Computed values

tetragonal Na₂Li₄CdCl₈ (space group I4/mmm) by r²SCAN (remark: doubtful: it includes the strain energy of another functional's geometry) -> ΔH_mix relative to Na₆CdCl₈ (Fm-3m) and Li₆CdCl₈ (Fm-3m) 22.30 meV/atom